Computed values

At the DFT-r2SCAN level, Cs2Hf2O5 (C2/m) shows an electron density of states mass of 0.45 m_e, an effective density of conduction states at 300 K of 7.5e+18 per cm³, a distance to the next conduction band of 0.89 eV, a hole mass of 4.1 m_e, a hole density of states mass of 5.7 m_e and an effective density of valence states at 300 K of 3.4e+20 per cm³.

At the r2SCAN+U level, yttrium nickelate (#167) shows a mean Bader charge (Y) of 2.25 e, a mean Bader charge (Ni) of 1.44 e and a mean Bader charge (O) of -1.23 e.